Computed values

gas-phase reaction RuCp2 + SiH(NH2)3 → RuHCp + Si(NH2)3(cyclo[CHCHCHCHCH]), second reactant: a molecular model of a hydride on nitride; surface modeled: silicon nitride by transition-state theory with Eckart tunneling on PBE0-D3(BJ)//ωB97X-D3(BJ) (remark: not checked against measurements; in ωB97M-V at 300 °C it's limited by the products' separation, so only an upper bound; another of the model's groups binds in the highest saddle, which may lie too low) => log10 rate constant (cm3 molecule-1 s-1, 100 °C, high-P limit) -54.2, log10 rate constant (cm3 molecule-1 s-1, 200 °C, high-P limit) -44.1, log10 rate constant (cm3 molecule-1 s-1, 300 °C, high-P limit) -37.5, log10 rate constant (cm3 molecule-1 s-1, 400 °C, high-P limit) -32.9
isolated neutral Se–La diatomic system, lowest electronic state found, relative to the separate atoms by scalar-relativistic CCSD(T) (remark: not checked against measurements) => pair interaction energy at an interatomic distance of 0.4 Å 5180.2 eV, pair interaction energy at an interatomic distance of 0.45 Å 3659.7 eV, pair interaction energy at an interatomic distance of 0.5 Å 2678.6 eV, pair interaction energy at an interatomic distance of 0.6 Å 1540.7 eV, pair interaction energy at an interatomic distance of 0.8 Å 556.5 eV, pair interaction energy at an interatomic distance of 0.9 Å 350.3 eV